Calculated properties

Crystal  Symmetry  System  Theory  Remark  Result
elemental silicon  Fd-3m, No. 227  As dopant at an Si lattice site, 1/2⟨110⟩{001} Lomer edge dislocation,, Burgers vector 1/2⟨110⟩, line along ⟨110⟩, glide plane (001), core structure: 5/7 ring, one defect per 15.4 Å of line  r2SCAN  this method missed its lab check; the crystal between the cell's cores is strongly sheared  binding energy to the dislocation in charge state +1 (positive = attractive) 0.32 eV
cobalt metal  P63/mmc, No. 194  substitutional Ni solute on the Co site at the core of a basal-slip ⟨a⟩ edge dislocation, dislocation with 1/3⟨11-20⟩ Burgers vector on the (0001) slip plane, line parallel to ⟨1-100⟩, supercell length 8.7 Å per defect along the line  RPBE  the same calculation in r2SCAN missed its lab check in other metals; only the best place tried, as it's hardly bound or is repelled  segregation energy to the dislocation, sign chosen so that positive means attraction 0.00 eV